Cs2WCl4I2 (I4/mmm) | LDA | computed electronic band gap: 0.00 eV
orthorhombic LaInO3 (Pnma) | GGA-PBEsol | computed electronic band gap: 2.87 eV
Bi2Sb4SeTe8 (P3m1) | LDA | computed electronic band gap: 0.20 eV
ordered W0.5Mo0.5O3 (R3m, No. 160), -1.5% isotropic strain within the (0001) plane | LDA | computed electronic band gap: 1.99 eV
Cs2AuH5 (I4mm, No. 107), -2% isotropic strain within the (001) plane | GGA-PBEsol | computed electronic band gap: 1.21 eV
Ag2GeS2Te (Cmc21, No. 36) | MS0 | computed electronic band gap: 0.73 eV
Be2Cd3SSe4 (I-4m2), +3% biaxial strain in the (001) plane, other dimensions held | HSE | computed electronic band gap: 1.93 eV
Rh2AlInO8 (P-1) | r²SCAN | computed electronic band gap: 0.00 eV
Ag3HfF7 (Cm) | SCAN+rVV10 | computed electronic band gap: 1.80 eV
ZrScFe7 (Cm) | WC | computed electronic band gap: 0.00 eV
Mg3S2Te (P-3m1, No. 164) | PBE0 | computed electronic band gap: 1.55 eV
WCr2PtC (P4/mmm, No. 123), +1% isotropic strain within the (001) plane | HSE | computed electronic band gap: 0.00 eV
SiSeS (P4/mbm, No. 127) | GGA-PBEsol | computed electronic band gap: 0.00 eV
Na2Sb2SeS3 (R-3m, No. 166) | evGW0@r2SCAN (remark: doubtful: the cell's symmetry or starting geometry may have kept it from a lower structure) | computed electronic band gap: 1.52 eV
Cl (Pbca), at 8 GPa | rVV10 (remark: doubtful: it relaxed to a cell whose proportions differ from the given one's by over 8%) | computed electronic band gap: 1.17 eV
Mg3ZnSe3Te (Pm, No. 6) | HSE | computed electronic band gap: 2.86 eV